DFT results

| Formula | Symmetry | System | Functional | Remark | Result |
|---|---|---|---|---|---|
| alpha-quartz GeO2 | P3121 | Hf on Ge's site next to interstitial H, charge 0, spin 1/2, about C1 symmetry, nucleus: H with 1 O at 0.98 Å, part of the defect, 2.73 Å from the atom with the most spin | r²SCAN on HSE06 geometries | this charge is never the stable one | isotropic hyperfine constant a of the ¹H nucleus 17.0 MHz; ¹H anisotropic hyperfine constant b (A∥ = a + 2b) 8.21 MHz; N↑ − N↓ in the atom's Voronoi cell 0.017 electrons |
| HCOOH(ads) → HCOO(ads) + H(ads) on Ir(111) at a CH2CHCH2 precoverage of 2.9 nm⁻² | - | 1.03 nm² cell | harmonic transition-state theory on rev-vdW-DF2 | this method missed its lab check on clean surfaces' barriers | log10 k_fwd (s⁻¹) at 200 °C 12.6; log10 k_fwd (s⁻¹) at 300 °C 12.6; log10 k_fwd (s⁻¹) at 400 °C 12.6; log10 of the reverse rate coefficient in s⁻¹ per surface site at 300 °C, for unit coverages of the reacting species 6.6 |
| bare Ru(0001) surface | - | C atom (bonded to 3 H and C; one of 8 alike) of intact adsorbed Hf(NEt2)4, coverage 0.63 per nm² | RPBE ΔSCF on r²SCAN+rVV10 geometries | not checked against measurements | core-level C 1s binding-energy shift (relative to C bonded to 3 H and C in gaseous Hf(NEt2)4, after adding the adsorbate-free surface's work function) -0.39 eV |
| gas-phase dissociation PCl2(hmds)⁺ → PCl(hmds)⁺ + Cl | - | hmds: bis(trimethylsilyl)amido | ωB97M-V//ωB97X-D3(BJ) | not checked against measurements | dissociation energy D_0 1.55 eV |
| reaction Cu(s) + CH3CH2I(g) → CuI(s) + 3/4 C(s) + 5/4 CH4(g) | - | - | rev-vdW-DF2 | not checked against measurements | electronic energy of reaction -1.14 eV; Gibbs free energy of reaction at 200 °C and 1 bar partial pressure of each gas -1.24 eV; Gibbs free energy of reaction at 300 °C and 1 bar partial pressure of each gas -1.25 eV; Gibbs free energy of reaction at 400 °C and 1 bar partial pressure of each gas -1.26 eV |
| α-cristobalite SiO2(101) slab terminated by 4.9 single Si–OH groups per nm² of surface | - | etch step (*O)3Si(SH) + HF(g) + H2O(g) → (*O)3SiF + H2O(g) + H2S(g) (HF replacing SH, with H2O as the proton's relay), 1.63 nm² cell | rev-vdW-DF2//r²SCAN+rVV10 | not checked against measurements | total adsorption energy of the two co-adsorbed reactants (negative for exothermic adsorption) -1.31 eV |
| non-crystalline In-Zn oxide of metal composition In:Zn = 2:1 | - | O atom (of those within 4 Å) whose 1s level changes most at an O vacancy (charge +2) | LAK ΔSCF on r²SCAN geometries | not checked against measurements; a learned potential made the glass; some sites aren't minima in HSE06; some sites include a lasting rearrangement of the glass | 1-standard-deviation spread of the O 1s XPS chemical shift over 35 sites 0.39 eV |
| V_O + N near the interface of a-HfO2 on a-SiO2 | - | 1.2 Å into the amorphous HfO2 from interface 1 | r2SCAN | one site in one model; includes a wider rearrangement of the stack; the same calculation in HSE06 missed its lab check | (+2/-1) charge transition level above the VBM of amorphous HfO2 1.35 eV |
| a-SiO2 on a-InGaZnO4 (model 2) | - | Si atom (bonded to 3 O at 1.63 to 1.65 Å and 1 Si at 2.37 Å; 1.4 Å from the defect's centre; 5.6 Å into the amorphous SiO2 from the interface) at an O vacancy (charge 0; 5.7 Å into the amorphous SiO2 from the interface) in a stack | HSE06 ΔSCF | atoms' shifts narrowly missed their lab check; one small model of the interface; the frozen core made Si's shifts 12% too large in test molecules | Si 2p CLS vs. the same atom with the defect absent -0.63 eV |
| diffusion of the O vacancy along the Σ13 (510)[001] symmetric tilt grain boundary in rock-salt MgO | - | charge +2 | r2SCAN | this method missed its lab check; no finite-size charge correction | diffusion barrier along [001] 1.47 eV; diffusion barrier along [1-50] 2.33 eV; excess migration barrier over bulk for the easiest direction -0.76 eV |
| (111)-oriented bixbyite In2O3 with a bare surface | - | surface In atom (bonded to 5 O, and to F of the adsorbate; 0.8 Å below the adsorbate-free surface's top heavy atom; one of 2 alike) beside reacted F2 (split into 2 × F (on In)), coverage 0.56 per nm² | PBEsol ΔSCF on r²SCAN+rVV10 geometries | its lab check passed, but had no case like this; its calibration, in a metal, may not carry over; other products may be lower | In 3d5/2 BE (vs. E_vac of the adsorbate-free surface, one-point calibration to experiment) 449.27 eV |
| β-Si3N4(0001) with 6.0 NH2 and 6.0 NH per nm² | - | C atom (in C4H12N2Si; bonded to 3 H and N; one of 3 alike) of the adsorbed product of the step N-SiH(NMe2)2* + H → N-SiH(NMe2)(NMeCH2)* + H2 (earlier: SiH(NMe2)3 binds at N-H and loses NMe2 as HNMe2), coverage 0.67 per nm² | HSE06 ΔSCF on r²SCAN+rVV10 geometries | its lab check passed, but had no case like this; the product may have lower forms | C 1s BE (vs. E_vac of the adsorbate-free surface, one-point calibration to experiment) 290.13 eV |